DFT results

formula; system; functional; remark; mean O 1s ΔBE (initial state, same atoms, defective minus defect-free) [eV]
amorphous indium-gallium oxide (1:1 In:Ga); "12 O atoms (those within 4 Å of the defect) at an O vacancy (charge +2; the missing O was bonded to 1 In and 2 Ga; nearest metals Ga at 1.9 Å, Ga at 2.1 Å, In at 2.4 Å, In at 3.4 Å and In at 3.6 Å)"; DFT-r2SCAN; "not checked against measurements; a learned potential made the glass; without the cell's charged background, about 0.2 eV higher per unit of positive charge"; 0.39